Crystal; Symmetry; Functional; Remark; E_f [eV/atom]
ordered In1.5Al0.5AsBi; Cm, No. 8; PBE; -; -0.12
SnHfSr2O6; I4/m, No. 87; r²SCAN; doubtful: it includes the strain energy of another functional's geometry; -3.07
In3Ru; P4_2/mnm, No. 136; rVV10; doubtful: it includes the strain energy of another functional's geometry; -0.10
Gd2SiWO8; I-4; PBEsol; -; -3.04
Ta2Nb3P5; R-3m; r²SCAN; -; -0.62
PbZnSeTe; P3m1; PBE; -; -0.35
Sn4C3Ge; P-4m2, No. 115; PBE; doubtful: it includes the strain energy of another functional's geometry; 0.74
ordered Hf0.5Zr0.25Ti0.25O2; Cmmm, No. 65; WC; doubtful: it includes the strain energy of another functional's geometry; -3.38
Al2GaAs3; P-3m1, No. 164; r²SCAN; -; -0.19
ordered Ba0.5Sr0.5NbO3; P4/mmm, No. 123; LDA; -; -3.46
Na3Cl2Br; Immm, No. 71; PBE; -; -1.77
W5TaN6; P-6m2, No. 187; PBE; -; -0.25
ordered Ba0.75Sr0.25; P6_3/mmc, No. 194; PET-MAD-S 1.6 (machine-learned potential); -; 0.02
ordered Sn0.25Ge0.75Se0.5Te0.5; Pm, No. 6; LDA; -; -0.15
YSi2NbO8; I-4, No. 82; MACE-MPA-0 (machine-learned potential); -; -2.95
SnAuNi2; Fm-3m, No. 225; optB88-vdW; -; -0.04
LaFe4P12; Im-3; RPBE; doubtful: it includes the strain energy of another functional's geometry; -0.51
MoSiC2; P3m1; r²SCAN; -; 0.21
Al3P2N; Cmc2_1, No. 36; PBEsol; -; -0.78
ordered Sc0.5Al0.5N; C2/m, No. 12; PBE; -; -1.45
Ni2Fe4Ge5; C2/m, No. 12; PBE; -; -0.14
B2NP; P-6m2; rev-vdW-DF2; -; 0.11
CdMgS2; P3m1; PET-OMat-S (machine-learned potential); -; -1.03
ZrSiTe; P4/nmm, No. 129; MACE-MPA-0 (machine-learned potential); -; -0.84